Simulation summary

a regular Si-O bond near the interface of orthorhombic HfO2(100) on amorphous SiO2 (0.6 Å into the amorphous SiO2 from interface 1, total charge 0, reaction: Si-O + H2 → Si-H + H-O) was studied in HISS + transition-state theory with a kT/h prefactor (remark: one path at one site in one model; may include a change elsewhere in the stack; not checked against measurements), where its log₁₀ of the forward reaction rate (s⁻¹) including zero-point energy at 125 °C equals -25.3, its log₁₀ of the forward reaction rate (s⁻¹) including zero-point energy at 400 °C equals -9.5, its log10(k_reverse [s⁻¹]) at 125 °C, incl. ZPE equals 6.1 and its log10(k_reverse [s⁻¹]) at 400 °C, incl. ZPE equals 9.1.

V_O defect in the interface region of SiO2 on Si(110) (0.7 Å into the amorphous SiO2 from interface 1, total charge 0, reaction: Si-Si + H2 → Si-H + H-Si) was studied in HSE06 + transition-state theory with a kT/h prefactor (remark: one path at one site in one model; may include a change elsewhere in the stack; not checked against measurements), where its log₁₀ of the forward reaction rate (s⁻¹) including zero-point energy at 125 °C equals -5.8, its log₁₀ of the forward reaction rate (s⁻¹) including zero-point energy at 400 °C equals 2.1, its log10(k_reverse [s⁻¹]) at 125 °C, incl. ZPE equals -17.3 and its log10(k_reverse [s⁻¹]) at 400 °C, incl. ZPE equals -4.8.

Within HISS + transition-state theory with a kT/h prefactor, a trivalent carbon defect bonded to three silicon atoms near the interface of SiO2 on the polar faces of 4H-SiC (0.8 Å into the 4H-SiC from interface 2, the C face, (000-1), of 4H-SiC against SiO2, total charge 0, reaction: C-H + H2O → C-OH + H2) (remark: one path at one site in one model; a lower spin state wasn't relaxed; not checked against measurements) is found to have a log₁₀ of the forward reaction rate (s⁻¹) including zero-point energy at 125 °C of -71.4, a log₁₀ of the forward reaction rate (s⁻¹) including zero-point energy at 400 °C of -36.7, a log10(k_reverse [s⁻¹]) at 125 °C, incl. ZPE of -43.6 and a log10(k_reverse [s⁻¹]) at 400 °C, incl. ZPE of -20.3.

Within r²SCAN+rVV10 + transition-state theory with a kT/h prefactor, an O vacancy near the interface of amorphous La2O3 on amorphous SiO2 (1.2 Å into the amorphous SiO2 from interface 1, total charge 0, reaction: Si-Si + H2O → Si-OH + H-Si) (remark: one path at one site in one model; a route with other bond changes is lower; the reactants have a lower arrangement; not checked against measurements) is found to have a log₁₀ of the forward reaction rate (s⁻¹) including zero-point energy at 125 °C of -5.7 and a log₁₀ of the forward reaction rate (s⁻¹) including zero-point energy at 400 °C of 2.1.

a Ga dangling bond with two As and one O back-bond near the Al2O3/cation-terminated In0.5Ga0.5As(001) interface (0.5 Å into the In0.5Ga0.5As from interface 1, the upper cation-terminated (001) face of In0.5Ga0.5As against Al2O3, total charge 0, reaction: among the atoms of Ga• + NH3, a step that breaks N-H and forms Ga-H and Al-O) was studied in r²SCAN + transition-state theory with a kT/h prefactor (remark: one path at one site in one model; a more direct path may be much lower; not checked against measurements), where its log₁₀ of the forward reaction rate (s⁻¹) including zero-point energy at 125 °C equals -4.5 and its log₁₀ of the forward reaction rate (s⁻¹) including zero-point energy at 400 °C equals 2.8.

Within HSE06 + transition-state theory with a kT/h prefactor, a regular oxygen atom near the interface of amorphous SiO2 on β-phase Ga2O3(-201) (0.4 Å into the amorphous SiO2 from interface 1, total charge +1, reaction: O-H → H on another O, sought towards the channel's middle) (remark: one path at one site in one model; the reactants have a lower arrangement; not checked against measurements) is found to have a log₁₀ of the forward reaction rate (s⁻¹) including zero-point energy at 125 °C of -0.3 and a log₁₀ of the forward reaction rate (s⁻¹) including zero-point energy at 400 °C of 5.4.

a N3≡Ga• dangling bond near the Al2O3/Al0.25Ga0.75N(0001) interface (0.9 Å into the Al0.25Ga0.75N from interface 1, the Ga face, (0001), of Al0.25Ga0.75N against Al2O3, total charge 0, reaction: among the atoms of Ga-F + H2O, a step that breaks Ga-F, O-Al, Al-F and O-H and forms O-H, Al-O and Al-F) was studied in HISS + transition-state theory with a kT/h prefactor (remark: one path at one site in one model; a more direct path may be much lower; the reactants have a lower arrangement; not checked against measurements), where its log₁₀ of the forward reaction rate (s⁻¹) including zero-point energy at 125 °C equals 3.5 and its log₁₀ of the forward reaction rate (s⁻¹) including zero-point energy at 400 °C equals 7.5.

Si dangling bond back-bonded to two Si and one O near the HfSiO4/Si(001) interface (0.7 Å into the Si from interface 1, the upper (001) face of Si against HfSiO4, total charge 0, reaction: Si• + HF → Si-F + H) was studied in HISS + transition-state theory with a kT/h prefactor (remark: one path at one site in one model; the released atom ends up bonded, not free; not checked against measurements), where its log₁₀ of the forward reaction rate (s⁻¹) including zero-point energy at 125 °C equals -0.3, its log₁₀ of the forward reaction rate (s⁻¹) including zero-point energy at 400 °C equals 5.3, its log10(k_reverse [s⁻¹]) at 125 °C, incl. ZPE equals -12.6 and its log10(k_reverse [s⁻¹]) at 400 °C, incl. ZPE equals -2.0.

Within r²SCAN + transition-state theory with a kT/h prefactor, an N dangling bond (backed by two Al and one Ga) near the interface of SiO2 on the polar faces of Al0.25Ga0.75N (0.8 Å into the Al0.25Ga0.75N from interface 2, the N face, (000-1), of Al0.25Ga0.75N against SiO2, total charge 0, reaction: N-H + H′2 → N-H′ + HH′) (remark: one path at one site in one model; not checked against measurements) is found to have a log₁₀ of the forward reaction rate (s⁻¹) including zero-point energy at 125 °C of -5.5, a log₁₀ of the forward reaction rate (s⁻¹) including zero-point energy at 400 °C of 2.3, a log10(k_reverse [s⁻¹]) at 125 °C, incl. ZPE of -5.5 and a log10(k_reverse [s⁻¹]) at 400 °C, incl. ZPE of 2.3.

an O vacancy near the interface of amorphous Al2O3 on β-Ga2O3(-201) (6.0 Å into the β-Ga2O3 from interface 2, total charge +1, reaction: H in the O vacancy → the vacancy + H on a nearby anion) was studied in HSE06 + transition-state theory with a kT/h prefactor (remark: one path at one site in one model; not checked against measurements), where its log₁₀ of the forward reaction rate (s⁻¹) including zero-point energy at 125 °C equals -10.0, its log₁₀ of the forward reaction rate (s⁻¹) including zero-point energy at 400 °C equals -0.4, its log10(k_reverse [s⁻¹]) at 125 °C, incl. ZPE equals 3.0 and its log10(k_reverse [s⁻¹]) at 400 °C, incl. ZPE equals 7.3.

a trivalent germanium center back-bonded to three silicon atoms near the SiO2/Si0.75Ge0.25(001) interface (relaxed Si0.75Ge0.25) (0.5 Å into the Si0.75Ge0.25 from interface 2, total charge 0, reaction: Ge• + HF → Ge-F + H) was studied in r²SCAN + transition-state theory with a kT/h prefactor (remark: one path at one site in one model; not checked against measurements), where its log₁₀ of the forward reaction rate (s⁻¹) including zero-point energy at 125 °C equals -8.1, its log₁₀ of the forward reaction rate (s⁻¹) including zero-point energy at 400 °C equals 0.7, its log10(k_reverse [s⁻¹]) at 125 °C, incl. ZPE equals 8.3 and its log10(k_reverse [s⁻¹]) at 400 °C, incl. ZPE equals 10.4.

Within HISS + transition-state theory with a kT/h prefactor, an O dangling bond (backed by one Si) near the interface of SiO2 on Si0.5Ge0.5(001) strained to Si (5.3 Å into the amorphous SiO2 from interface 1, total charge 0, reaction: O-H + H′2 → O-H′ + HH′) (remark: one path at one site in one model; the reactants have a lower arrangement; the same calculation in HSE06 missed its lab check) is found to have a log₁₀ of the forward reaction rate (s⁻¹) including zero-point energy at 125 °C of -24.5 and a log₁₀ of the forward reaction rate (s⁻¹) including zero-point energy at 400 °C of -9.0.

Within r²SCAN+rVV10 + transition-state theory with a kT/h prefactor, an O dangling bond with a single Si back neighbor near the interface of an amorphous SiO2 film on monolayer MoS2 (1.1 Å into the amorphous SiO2 from interface 2, total charge 0, reaction: O-H + H′2 → O-H′ + HH′) (remark: one path at one site in one model; the same calculation in HSE06 missed its lab check) is found to have a log₁₀ of the forward reaction rate (s⁻¹) including zero-point energy at 125 °C of -24.2, a log₁₀ of the forward reaction rate (s⁻¹) including zero-point energy at 400 °C of -8.8, a log10(k_reverse [s⁻¹]) at 125 °C, incl. ZPE of -24.3 and a log10(k_reverse [s⁻¹]) at 400 °C, incl. ZPE of -8.9.

Within HISS + transition-state theory with a kT/h prefactor, a regular Si-O bond near the interface of HfO2 on Si(001) (0.1 Å into the Si from interface 2, the lower (001) face of Si against HfO2, total charge 0, reaction: Si-O + H2 → Si-H + H-O) (remark: one path at one site in one model; not checked against measurements) is found to have a log₁₀ of the forward reaction rate (s⁻¹) including zero-point energy at 125 °C of -19.2 and a log₁₀ of the forward reaction rate (s⁻¹) including zero-point energy at 400 °C of -5.9.

a N3≡Ga• dangling bond near the HfO2/GaN(0001) interface (0.7 Å into the GaN from interface 1, the Ga face, (0001), of GaN against HfO2, total charge 0, reaction: Ga-H + HF → Ga-F + H2) was studied in HSE06 + transition-state theory with a kT/h prefactor (remark: one path at one site in one model; not checked against measurements), where its log₁₀ of the forward reaction rate (s⁻¹) including zero-point energy at 125 °C equals 4.9, its log₁₀ of the forward reaction rate (s⁻¹) including zero-point energy at 400 °C equals 8.4, its log10(k_reverse [s⁻¹]) at 125 °C, incl. ZPE equals -1.4 and its log10(k_reverse [s⁻¹]) at 400 °C, incl. ZPE equals 4.7.

Within HSE06 + transition-state theory with a kT/h prefactor, an O vacancy near the interface of SiO2 on the polar faces of GaN (2.8 Å into the amorphous SiO2 from interface 2, the N face, (000-1), of GaN against SiO2, total charge 0, reaction: Si-Si + H2 → Si-H + H-Si) (remark: one path at one site in one model; not checked against measurements) is found to have a log₁₀ of the forward reaction rate (s⁻¹) including zero-point energy at 125 °C of -1.9, a log₁₀ of the forward reaction rate (s⁻¹) including zero-point energy at 400 °C of 4.4, a log10(k_reverse [s⁻¹]) at 125 °C, incl. ZPE of -22.0 and a log10(k_reverse [s⁻¹]) at 400 °C, incl. ZPE of -7.5.

an In dangling bond (backed by two P and one O) near the interface of Al2O3 on In-terminated InP(001) (0.4 Å into the InP from interface 2, the lower cation-terminated (001) face of InP against Al2O3, total charge 0, reaction: In-H + H2O → In-OH + H2) was studied in HISS + transition-state theory with a kT/h prefactor (remark: one path at one site in one model; an end point may not be fully relaxed; not checked against measurements), where its log₁₀ of the forward reaction rate (s⁻¹) including zero-point energy at 125 °C equals 2.2, its log₁₀ of the forward reaction rate (s⁻¹) including zero-point energy at 400 °C equals 6.8, its log10(k_reverse [s⁻¹]) at 125 °C, incl. ZPE equals -3.2 and its log10(k_reverse [s⁻¹]) at 400 °C, incl. ZPE equals 3.6.

the oxygen monovacancy in the near-interface region of HfO2/SiO2 on (001) Si0.75Ge0.25 under Si-matched in-plane strain (2.6 Å into the amorphous SiO2 from interface 1, the upper (001) face of Si0.75Ge0.25 against SiO2, total charge 0, reaction: among the atoms of Si-Si + H2O, a step that breaks Si-H and O-H and forms Si-H and O-H) was studied in r²SCAN + transition-state theory with a kT/h prefactor (remark: one path at one site in one model; a more direct path may be much lower; not checked against measurements), where its log₁₀ of the forward reaction rate (s⁻¹) including zero-point energy at 125 °C equals -25.6, its log₁₀ of the forward reaction rate (s⁻¹) including zero-point energy at 400 °C equals -9.7, its log10(k_reverse [s⁻¹]) at 125 °C, incl. ZPE equals -25.8 and its log10(k_reverse [s⁻¹]) at 400 °C, incl. ZPE equals -9.7.

Within HISS + transition-state theory with a kT/h prefactor, a regular Si-N bond near the interface of Si3N4 on Si(001) (1.8 Å into the amorphous Si3N4 from interface 1, total charge 0, reaction: among the atoms of Si-N + H2, a step that breaks H-H and forms Si-H, Si-H and N-H) (remark: one path at one site in one model; a more direct path may be much lower; not checked against measurements) is found to have a log₁₀ of the forward reaction rate (s⁻¹) including zero-point energy at 125 °C of -8.8, a log₁₀ of the forward reaction rate (s⁻¹) including zero-point energy at 400 °C of 0.3, a log10(k_reverse [s⁻¹]) at 125 °C, incl. ZPE of 7.0 and a log10(k_reverse [s⁻¹]) at 400 °C, incl. ZPE of 9.7.

silicon dangling bond with two N neighbors and one O neighbor, near the interface between Si(001) and Si4O5N2 (1.9 Å into the amorphous Si4O5N2 from interface 1, total charge 0, reaction: Si• + H2S → Si-SH + H) was studied in r²SCAN + transition-state theory with a kT/h prefactor (remark: one path at one site in one model; not checked against measurements), where its log₁₀ of the forward reaction rate (s⁻¹) including zero-point energy at 125 °C equals 7.6 and its log₁₀ of the forward reaction rate (s⁻¹) including zero-point energy at 400 °C equals 10.0.

V_O defect in the interface region of GeO2 on Ge(001) (2.1 Å into the amorphous GeO2 from interface 1, total charge 0, reaction: Ge-Ge + H2O → Ge-OH + H-Ge) was studied in r²SCAN + transition-state theory with a kT/h prefactor (remark: one path at one site in one model; r2SCAN's zero-point terms may not suit the hybrids; not checked against measurements), where its log₁₀ of the forward reaction rate (s⁻¹) including zero-point energy at 125 °C equals -6.5, its log₁₀ of the forward reaction rate (s⁻¹) including zero-point energy at 400 °C equals 1.7, its log10(k_reverse [s⁻¹]) at 125 °C, incl. ZPE equals 2.4 and its log10(k_reverse [s⁻¹]) at 400 °C, incl. ZPE equals 6.9.

Within HISS + transition-state theory with a kT/h prefactor, vacant O site near the boundary between non-crystalline Hf0.5Zr0.5O2 and non-crystalline SiO2 (5.6 Å into the amorphous Hf0.5Zr0.5O2 from interface 1, total charge +1, reaction: H in the O vacancy → the vacancy + H on a nearby anion) (remark: one path at one site in one model; an end point may not be fully relaxed; may include a change elsewhere in the stack; a lower spin state wasn't relaxed; not checked against measurements) is found to have a log₁₀ of the forward reaction rate (s⁻¹) including zero-point energy at 125 °C of -21.5, a log₁₀ of the forward reaction rate (s⁻¹) including zero-point energy at 400 °C of -7.2, a log10(k_reverse [s⁻¹]) at 125 °C, incl. ZPE of 7.6 and a log10(k_reverse [s⁻¹]) at 400 °C, incl. ZPE of 10.0.

Within r²SCAN + transition-state theory with a kT/h prefactor, an O vacancy near the interface of amorphous SiO2 on rutile SnO2(101) (1.9 Å into the rutile SnO2 from interface 1, total charge +1, reaction: H in the O vacancy → the vacancy + H on a nearby anion) (remark: one path at one site in one model; a route with other bond changes is lower; not checked against measurements) is found to have a log₁₀ of the forward reaction rate (s⁻¹) including zero-point energy at 125 °C of -11.2, a log₁₀ of the forward reaction rate (s⁻¹) including zero-point energy at 400 °C of -1.1, a log10(k_reverse [s⁻¹]) at 125 °C, incl. ZPE of -12.4 and a log10(k_reverse [s⁻¹]) at 400 °C, incl. ZPE of -1.8.

an O vacancy near the interface of SiO2 on relaxed Si0.25Ge0.75(001) (1.4 Å into the amorphous SiO2 from interface 1, total charge 0, reaction: Si-Si + H2 → Si-H + H-Si) was studied in RPBE + transition-state theory with a kT/h prefactor (remark: one path at one site in one model; the reactants have a lower arrangement; not checked against measurements), where its log₁₀ of the forward reaction rate (s⁻¹) including zero-point energy at 125 °C equals -19.5 and its log₁₀ of the forward reaction rate (s⁻¹) including zero-point energy at 400 °C equals -6.0.